PtSeTe [P3m1], uniaxial [11$\bar{2}$0] strain of +1.2%
functional: DFT-PBEsol
lattice parameter along the a axis: 3.916 Å
lattice parameter c: 4.907 Å
ρ$_{calc}$: 10.15 g/cm3
mean nearest-neighbour (NN) spacing: 2.596 Å
distance from tellurium to the closest atom in its first coordination shell: 2.644 Å
d$_{max}$ from Te to its first coordination shell: 2.652 Å

BaAg$_3$Ga$_4$ [P4/mmm], cell parameters taken from BaCu$_3$Ga$_4$
functional: RPBE
N(E) within ~0.2 eV of E$_F$: 0.412 states/eV per atom

Ge$_3$SiO$_8$ [R$\bar{3}$], biaxial ε$_∥$ = -1.2%, (0001) plane
functional: r2SCAN+D3(BJ)
CBM effective mass: 0.25 m₀

PtCuAlAs [Pmn2$_1$]
functional: MACE-MPA-0 (machine-learned potential)
remark: doubtful: it relaxed to a cell whose proportions differ from the given one's by over 8%
average volume per atom: 15.8 Å³/atom

Ti$_2$TaW$_3$Al$_{10}$ [P4mm]
functional: DFT-PBE
N(E) within ~0.4 eV of E$_F$: 0.500 states/eV per atom

pre-perovskite PbTiO$_3$ [I4/m], biaxial ε$_∥$ = -1.5%, (110) plane
functional: DFT-r2SCAN
remark: doubtful: it includes the strain energy of another functional's geometry
E$_{strained}$ − E$_{unstrained}$: -0.331 meV per atom

ZrTiGe$_2$Si$_2$ [F222], biaxial ε$_∥$ = +1.5%, (001) plane
functional: DFT-PBE
average volume per atom: 16.8 Å³/atom

Ba2CaWO6 [I4/m], +1.2% biaxial strain in the (110) plane
functional: DFT-PBEsol
remark: doubtful
hole eff. mass (directional harmonic avg.): 7.506 m₀

KAgAlF$_5$ [Pmmm]
functional: PET-OMAD-S+D3(BJ) (machine-learned potential)
average volume per atom: 14.4 Å³/atom

Mg$_4$Ni$_3$ [C2/m], -4.5% biaxial (001) strain at constant perpendicular cell length
functional: DFT (LDA)
N(E) within ~0.2 eV of E$_F$: 0.566 states/eV per atom

zincblende GaP [F$\bar{4}$3m]
functional: DFT-PBE
calculated E$_{gap}$: 1.58 eV
lab value: band gap 2.24 eV (300 K)

SnSe$_2$ [I$\bar{4}$2d]
functional: DFT-r2SCAN
hole eff. mass (directional harmonic avg.): 0.561 m₀

Ge$_3$Si$_3$N$_8$ [P$\bar{6}$], biaxial ε$_∥$ = -1.5%, (0001) plane
functional: PET-OMAD-S (machine-learned potential)
E$_{strained}$ − E$_{unstrained}$: 7.184 meV per atom
average in-plane normal stress (+ tensile, − compressive): -6.792 GPa

AgGaSeTe [P4/mmm]
functional: MACE-MPA-0 (machine-learned potential)
average volume per atom: 23.5 Å³/atom

Mo$_6$PtAl [P$\bar{4}$m2]
functional: DFT-PBEsol
enthalpy of formation: -0.18 eV atom⁻¹

Si$_2$CGe [P3m1], uniaxial [0001] strain of -3.6%
functional: LAK
N(E) within ~0.2 eV of E$_F$: 0.101 states/eV per atom
E$_{strained}$ − E$_{unstrained}$: 21.74 meV per atom
σ$_{uniaxial}$ (tensile > 0): -12.21 GPa